Calculated properties

tetragonal Na2Pd5SiI2Br2 (I4/mmm) / r2SCAN+rVV10 / magnetic moment: 0.00 Bohr magnetons per atom
orthorhombic Y2NiGa (Amm2) / PBEsol / magnetic moment: 0.00 Bohr magnetons per atom
monoclinic Mg2V4B10F (C2/m) / r2SCAN / magnetic moment: 0.00 Bohr magnetons per atom
monoclinic GeSiB5 (C2) / PBEsol / magnetic moment: 0.00 Bohr magnetons per atom
orthorhombic Pb2InTe2Br (Immm) / r2SCAN+rVV10 / magnetic moment: 0.00 Bohr magnetons per atom
monoclinic ordered In0.5Al0.5PO4 (C2/m) / PBE0 / magnetic moment: 0.00 Bohr magnetons per atom
Y2Si2O7 (Pnma) / HSE06 / magnetic moment: 0.00 Bohr magnetons per atom
cubic Ca6Mg16Zn7 (Fm-3m) / r2SCAN / magnetic moment: 0.00 Bohr magnetons per atom
ZnInI3 (P42/nmc) / r2SCAN+rVV10 / magnetic moment: 0.00 Bohr magnetons per atom
trigonal Mg3Ni2 (P-3m1) / r2SCAN / magnetic moment: 0.00 Bohr magnetons per atom
K3Ba(CN2)(OCN)3 (P1) / r2SCAN / magnetic moment: 0.00 Bohr magnetons per atom
monoclinic Hg2Cd5Zn2Te3Se6 (C2) / r2SCAN+rVV10 / magnetic moment: 0.00 Bohr magnetons per atom